First-principles data

A sheet of 3R-MoSe2 (R3m) (1 layer) was studied in rev-vdW-DF2, where its electron affinity (EA) equals 4.01 eV. Within PBEsol, a (11-20) slab of rhombohedral AlGaP2 (R3m) (11.6 Å film) is found to have an electron affinity (EA) of 4.46 eV. Within r2SCAN+D3(BJ), the (100) surface of CdHgS2 (Pca21) (7.2 Å film) is found to have an electron affinity (EA) of 4.38 eV. Within HSE06, a freestanding sheet of monoclinic thorium tritelluride (P2_1/m) (2 layers) is found to have an electron affinity (EA) of 4.66 eV. Within r2SCAN+rVV10, the (100) surface of ThOSe (P4/nmm) (8.0 Å film) is found to have an electron affinity (EA) of 2.73 eV. The (110) surface of Y2Sc3N5 (I4/mmm) (4.7 Å film) was studied in PBEsol, where its electron affinity (EA) equals 2.67 eV. A (100) slab of tetragonal SnGeO4 (P-42_1m) (6.9 Å film) was studied in PBE, where its electron affinity (EA) equals 6.04 eV. The (11-20) surface of GaAlPSb (P3m1) (6.1 Å film) was studied in PBE+D3(BJ), where its electron affinity (EA) equals 4.60 eV.